Computed values

Formula & Space group & System & Method & Result \\
\hline
Pt$_{2}$Sn & P6$_{3}$/mmc & P = 10 GPa & DFT (LDA) & electronic density of states near the Fermi level (within about 0.2 eV) 0.410 states/eV per atom \\
ordered Ga$_{0.5}$Al$_{0.5}$P & P$\bar{4}$m2 & +1.5% [100] uniaxial strain & SevenNet-0 (machine-learned potential) & E(ε) − E(0) 1.210 meV atom⁻¹; uniaxial normal stress (compression negative) 1.256 GPa \\